Computed values

With r2SCAN+rVV10, we obtain for the (10-13) surface of Ni3W4S8Br6 [P312] (remark: may be polar) a surface energy of 0.71 J/m². Calculations on the (001) face of RbIrNbO6 [Cm, monoclinic] with DFT-r2SCAN (remark: may be polar) yield a surface energy of 0.68 J/m². Calculations on the (10-14) face of CaLa2Si2S2 [R-3m, rhombohedral] with DFT-r2SCAN yield a surface energy of 0.78 J/m². Calculations on the (201) surface of YScO2(O2) [Cm] with r2SCAN+rVV10 yield a surface energy of 1.23 J/m². Calculations on the (11-20) surface of CoRu3Sb9Te3 [R-3] (no spin) with DFT-r2SCAN (remark: may be polar) yield a surface energy of 0.95 J/m². With DFT-r2SCAN, we obtain for the (10-10) face of D88 Zr5Si3 a surface energy of 2.16 J/m². Calculations on the (001) surface of PbGeO4 [I41/a] with DFT-r2SCAN yield a surface energy of 0.77 J/m². With DFT-r2SCAN, we obtain for the (100) face of KTlBaZn2Si2Te8 [P222, orthorhombic] a surface energy of 0.20 J/m². Calculations on the (100) surface of SrCaAuSb [P4/nmm] with DFT-r2SCAN yield a surface energy of 0.59 J/m². Calculations on the (110) face of MgCoCrS4 [Imma, orthorhombic] with DFT-r2SCAN yield a surface energy of 0.74 J/m². With DFT-r2SCAN, we obtain for the (11-20) surface of HgSn4 [P6/mmm] a surface energy of 0.36 J/m². Calculations on the (10-1) face of Cs2ZnSnS4 [C2/c, monoclinic] with r2SCAN+rVV10 yield a surface energy of 0.32 J/m². With DFT-r2SCAN, we obtain for the (010) face of calcium wolframate [C2/m, monoclinic] a surface energy of 0.36 J/m². With DFT-r2SCAN, we obtain for the (001) surface of LaSeS [P21/c] a surface energy of 0.60 J/m². With r2SCAN+rVV10, we obtain for the (111) face of ordered Sn0.8Si0.2Te [P1, triclinic] a surface energy of 0.38 J/m². With r2SCAN+rVV10, we obtain for the (101) face of NaAlSb4 [Pnma, orthorhombic] a surface energy of 0.55 J/m². Calculations on the (21-31) surface of ZrNb3O6 [R-3] with DFT-r2SCAN yield a surface energy of 1.25 J/m². With DFT-r2SCAN, we obtain for the (01-18) surface of Pb2FeOsO6 [R3] (remark: may be polar) a surface energy of 0.89 J/m². Calculations on the (110) face of AgIn [Pm-3m, cubic] with r2SCAN+rVV10 (remark: perhaps lowered by a distortion) yield a surface energy of 0.59 J/m². With r2SCAN+rVV10, we obtain for the (11-20) surface of Ga2SeS [P63mc] a surface energy of 0.87 J/m². Calculations on the (110) face of Zn6Pd3O6(BO3)2 [Cmmm, orthorhombic] with DFT-r2SCAN yield a surface energy of 0.66 J/m². Calculations on the (310) face of Zr8Tc [C2/m, monoclinic] with DFT-r2SCAN yield a surface energy of 1.73 J/m². With DFT-r2SCAN, we obtain for the (100) face of ZnScGaS4 [I-4, tetragonal] a surface energy of 0.52 J/m². With DFT-r2SCAN, we obtain for the (001) face of NaCuB3Se [I4/mmm, tetragonal] a surface energy of 0.39 J/m². With DFT-r2SCAN, we obtain for the (100) face of LiGa2Al3O8 [P4332, cubic] (remark: may be polar) a surface energy of 2.34 J/m². Calculations on the (331) face of ordered MgSe0.75S0.25 [P-43m, cubic] with DFT-r2SCAN yield a surface energy of 0.72 J/m². Calculations on the (121) face of ordered Sn0.25Ge0.75O2 [Immm, orthorhombic] with DFT-r2SCAN yield a surface energy of 1.27 J/m². With r2SCAN+rVV10, we obtain for the (311) face of silver bismuth diselenide [Fd-3m, cubic] a surface energy of 0.64 J/m². Calculations on the (01-12) face of trimagnesium diphosphide [P-3m1, trigonal] with DFT-r2SCAN yield a surface energy of 0.70 J/m². With DFT-r2SCAN, we obtain for the (102) face of ZnGa2SiN4 [I-42m, tetragonal] a surface energy of 2.20 J/m². Calculations on the (100) face of tripotassium orthovanadate [P213, cubic] with r2SCAN+U yield a surface energy of 0.39 J/m². With DFT-r2SCAN, we obtain for the (20-1) face of Nd2CoGe2 [C2/m, monoclinic] a surface energy of 0.73 J/m².